DFT results

Formula & Case & Method & Remark & Result \\
\hline
oxygen vacancy near the SiO₂/Si(001) interface & 0.0 Å into the Si from interface 1, total charge 0, reaction: Si-Si + H2 → Si-H + H-Si & r²SCAN + transition-state theory with a kT/h prefactor & one path at one site in one model; the products have a lower arrangement; not checked against measurements & base-10 logarithm of the reverse rate constant (s⁻¹) including zero-point energy at 125 °C -6.0; base-10 logarithm of the reverse rate constant (s⁻¹) including zero-point energy at 400 °C 1.9 \\
Cl substituting for Al at the coincidence interface of Al-terminated θ-CuAl2(001) with Ti(0001) & 1 solute per 1.08 nm², 3:15 surface unit cell match, twist angle 15°, Ti strain 0.1% and -3.6% & DFT-PBEsol & not checked against measurements; an idealized interface, with no sites tried inside the Ti; the partner has distorted; the interface was relaxed in a higher electronic state & impurity segregation energy at the most favourable site with respect to a substitutional lattice site in bulk CuAl₂ (negative = exothermic) -1.65 eV \\